{"compound": "amorphous InGaZnO4 generated with a cooling rate of 270 K/ps", "system": "O atom (bonded to 2 In and 2 Zn at 2.00 to 2.27 Å), non-defective cell, melt-quench realization 3", "method": "HSE06 on r²SCAN geometries", "remark": "such values missed their lab check; a learned potential made the glass; the sign means little, as η is near 1", "¹⁷O quadrupolar coupling constant C_Q [MHz]": -2.29}
{"compound": "amorphous mixed oxide of indium, gallium and zinc in the atomic proportions 3:1:1", "system": "O atom (bonded to 4 In; 3.76 Å from the defect) at an O vacancy (charge 0; the missing O was bonded to 3 In; nearest metals In at 1.7 Å, In at 2.0 Å, In at 2.6 Å, Zn at 3.3 Å and In at 3.6 Å)", "method": "LAK on r²SCAN geometries", "remark": "such values missed their lab check; a learned potential made the glass", "¹⁷O quadrupolar coupling constant C_Q [MHz]": -2.34}